Computed values

We ran PBEsol on CsCl-type GaRu (-1% biaxial strain in the (110) plane) (remark: without LO-TO splitting) and found that its top zone-centre optical mode is 241 cm-1.